Simulation summary

| Compound | Case | Method | Remark | Result |
|---|---|---|---|---|
| clean TiN(100) | reaction Ru(chd)(CO)3 → C9H7O3Ru* + H* (by C-H scission, on the surface's metal atoms; Ru(chd)(CO)3 = tricarbonyl(1,3-cyclohexadiene)ruthenium) at a full inhibitor layer of ethanol (bound by EtOH → C2H5O* + ½ H2; 6.7 per nm²), 1.78 nm² periodic slab model | r²SCAN+rVV10 | not checked against measurements; from a constrained structure, not a true saddle; its electronic state is in doubt | activation barrier (from the adsorbed state) 3.42 eV |
| clean W(110) surface | MoO2Br2 adsorbed on a full inhibitor layer of aniline (bound by aniline → C6H6N* + ½ H2; 2.7 per nm²), 1.48 nm² periodic slab model | r²SCAN+rVV10 | - | shortest distance from the molecule's Mo to an inhibitor's N 2.15 Å; shortest distance from the molecule's O to the surface's W 1.91 Å; height of the precursor's Mo above the undisturbed layer's top heavy atom -1.0 Å; net Bader charge of the adsorbed molecule -0.80 e |
| clean Co(0001) surface | reaction MoCl5 → MoCl4* + Cl* at a full inhibitor layer of butanethiol (bound by BuSH → C4H9S* + ½ H2; 6.1 per nm²), 1.47 nm² periodic slab model | optB88-vdW//r²SCAN+rVV10 | not checked against measurements; a surface atom is drawn up, over an unknown barrier; from a constrained structure, not a true saddle | transition-state energy (relative to the separated reactants) 1.94 eV |
| Si(100)-(2×1):Cl with one Cl per dimer atom | methoxo(methyl)bis(methylcyclopentadienyl)hafnium adsorbed, 1.18 nm² supercell, gas pressure 10 Pa | transition-state theory on optB88-vdW//r²SCAN+rVV10 | not checked against measurements | log10 of the equilibrium fractional coverage by the intact molecule, ignoring reactions (250 °C) -7.4 |
| amorphous Si3N4 with 4.3 NH2 and 4.3 NH per nm² | reaction [C6H12BO2]* + Ru(tmm)(CO)3 → [C6H12BO2]Ru(tmm)(CO)2* + CO (Ru(tmm)(CO)3 = tricarbonyl(trimethylenemethane)ruthenium) at a full inhibitor layer of pinacolborane (bound by HBpin + H* → BC6H12O2* + H2; 1.7 per nm²), less one molecule per cell,, 1.16 nm² cell | ωB97M-V//r²SCAN+rVV10 | not checked against measurements; its edge-sharing tetrahedra may be unusually reactive; one patch of a glass that a learned potential made; the slab has a lower form | transition-state energy (relative to the separated reactants) 0.99 eV; activation barrier (from the adsorbed state) 1.89 eV; reaction energy (from the separated reactants to the adsorbed products) 0.59 eV; reaction energy (from the separated reactants to the separated products) 0.77 eV |
| bare Ru(0001) | reaction HfCl4 → HfCl3* + Cl* at a full inhibitor layer of butyltrihydroxysilane (bound by Si(nBu)(OH)3 → SiC4H11O3* + ½ H2; 5.1 per nm²), less one molecule per cell,, 1.57 nm² cell | r²SCAN+rVV10 | the reference layer relaxed to a lower form | Bader charge of the reacting Ru atom at the transition state 0.07 e; Bader charge of the reacting Hf atom at the transition state 2.57 e; Bader charge of the reacting Cl atom at the transition state -0.72 e |
| amorphous MoO3 with 4.1 OH per nm² (a model of molybdenum's native oxide) | reaction Ru(PhEt)(Et-chd) → C16H21Ru* + H* (by C-H scission; Ru(PhEt)(Et-chd) = (1-ethyl-1,4-cyclohexadiene)(ethylbenzene)ruthenium), 1.46 nm² cell, gas at 10 Pa | transition-state theory on rev-vdW-DF2//r²SCAN+rVV10 | this method missed its lab check on sticking probabilities; a lower path may exist; an upper limit; from a constrained structure, not a true saddle; its electronic state is in doubt; one patch of a glass that a learned potential made; with estimated vibrations | log10 of the rate constant of the reaction from the adsorbed state in s⁻¹ (250 °C) -1.2 |
| amorphous Ta2O5 (4.7 OH/nm²) after O-H* + RuCp2 → O-Ru(C5H5)* + CpH | H2 adsorbed, 1.27 nm² periodic slab model | transition-state theory on ωB97M-V//r²SCAN+rVV10 | not checked against measurements; a bond of the adsorbed molecule is much longer than in the gas; one patch of a glass that a learned potential made; the reference surface relaxed to a lower form; the slab has a lower form | Arrhenius activation energy of molecular desorption (250 °C) 0.47 eV; log10 of the rate constant of molecular desorption in s⁻¹ (150 °C) 9.9; log10 of the rate constant of molecular desorption in s⁻¹ (250 °C) 11.0; log10 of the rate constant of molecular desorption in s⁻¹ (350 °C) 11.7; log10 of the rate constant of molecular desorption in s⁻¹ (450 °C) 12.2 |
| clean NiAl(110) | reaction MoCl5 → MoCl4* + Cl* at a full inhibitor layer of butanethiol (bound by BuSH → C4H9S* + ½ H2; 6.5 per nm²), 0.92 nm² supercell, gas pressure 10 Pa | transition-state theory on optB88-vdW//r²SCAN+rVV10 | not checked against measurements; a higher saddle may lie on the way; a surface atom is drawn up, over an unknown barrier; an unconfirmed saddle; the adsorbed precursor is ionized, so this holds only at about one per cell; the inhibitors move aside, over an unknown barrier; with estimated vibrations | log10 of the rate constant of the reaction from the adsorbed state in s⁻¹ (400 °C) -0.1 |
| α-cristobalite SiO2(101) with 4.9 OCH3 per nm² | reaction OMe* + MoOCl4 → MoOCl4(OMe)* (bound by one of its O in the place of that OMe), 1.63 nm² cell | rev-vdW-DF2//r²SCAN+rVV10 | not checked against measurements | reaction energy (from the separated reactants to the adsorbed products) -0.38 eV |
| clean distorted cubic-phase TaN(100) | reaction [C4H9O3P]H* + MoCl5 → [C4H9O3P]MoCl4* + HCl at a full inhibitor layer of butylphosphonic acid (bound by BuPO3H2 → PC4H10O3* + ½ H2; 5.2 per nm²), less one molecule per cell,, 1.54 nm² supercell, gas pressure 10 Pa | transition-state theory on optB88-vdW//r²SCAN+rVV10 | not checked against measurements; a structure isn't fully relaxed; an upper limit; each molecule is taken to wait as the bound ion; from a constrained structure, not a true saddle; the adsorbed precursor is ionized, so this holds only at about one per cell; the ideal slab's distortion is peculiar to this cell; the reference layer relaxed to a lower form; the true top may be higher; with estimated vibrations | log10 of the rate constant of the reaction from the adsorbed state in s⁻¹ (400 °C) -9.0 |
| bare Cu(111) | reaction HfCl4 → HfCl3* + Cl* at a full inhibitor layer of CF3C2H4SH (bound by CF3C2H4SH → C3H4SF3* + ½ H2; 6.1 per nm²), 1.48 nm² cell, gas at 10 Pa | transition-state theory on optB88-vdW//r²SCAN+rVV10 | not checked against measurements; a higher saddle may lie on the way; a surface atom is drawn up, over an unknown barrier; an unconfirmed saddle; with estimated vibrations | log10 of the rate constant of the reaction from the adsorbed state in s⁻¹ (250 °C) -16.3 |